Computed values

* BaCN2 in #166, +1% biaxial strain in the (0001) plane, other dimensions held: SCAN+rVV10 calculated smallest direct gap 3.982 eV
* As3PS6 in #6: HSE06+D3(BJ) calculated smallest direct gap 1.405 eV, hole mass (harmonic mean over directions) 0.495 m_e